Computed values

Mg4AsCl5 [P-62m, hexagonal] / SCAN / conduction-band effective mass 0.32 m0
SnSiGeC3 [Cm, monoclinic] / TPSS (remark: doubtful) / conduction-band effective mass 0.31 m0
Cu3AgO2 [Cmce, orthorhombic] / PBEsol+U+D3 / conduction-band effective mass 1.41 m0
Al7P3Sb4 [C2, monoclinic] / DFT (PBE) (remark: doubtful) / conduction-band effective mass 0.34 m0
AgInCl4 [P-1] / DFT (PBE) / conduction-band effective mass 0.48 m0
CsK3Br4 [Im-3m] / DFT (r2SCAN) / conduction-band effective mass 0.37 m0
GaAlIn2O6 [R3, rhombohedral] / DFT (PBE) / conduction-band effective mass 0.21 m0
Mo3WS5Se3 [Pm, monoclinic] / DFT (LDA) (remark: doubtful) / conduction-band effective mass 0.66 m0
Al6P2As3Sb [Cm, monoclinic] / DFT (PBE) / conduction-band effective mass 0.33 m0
WSeTe [Pnnm, orthorhombic] / GLLB-SC / conduction-band effective mass 0.44 m0
r-BN [R3m, rhombohedral], nanosheet, thickness of 3 layers / DFT (PBEsol) / conduction-band effective mass 0.49 m0
ZnCdSiO4 [Imma, orthorhombic] / PBE+D3 / conduction-band effective mass 0.27 m0
HfGeSi4N8 [Pm, monoclinic] / DFT (PBE) / conduction-band effective mass 0.64 m0
W2MoS6 [Cm, monoclinic], nanosheet, thickness of 2 layers / DFT (PBE) / conduction-band effective mass 0.35 m0
GaAlIn4N6 [Cm, monoclinic] / DFT (PBE) / conduction-band effective mass 0.06 m0
AlSc2YO6 [R3, rhombohedral] / r²SCAN+rVV10 / conduction-band effective mass 1.70 m0